First-principles data

davemaoite (monocalcium silicate) (Pm-3m), +4.5% biaxial strain in the (110) plane by HSE06 -> calculated band gap 4.54 eV
Ga4Se2TeS3 (P1) by r²SCAN -> density 4.425 g/cm³, mean distance to the nearest neighbour 2.357 Å, lattice constant a 6.673 Å, lattice constant b 6.759 Å, lattice constant c 6.786 Å, mean distance from Te to its 3 nearest neighbours 2.606 Å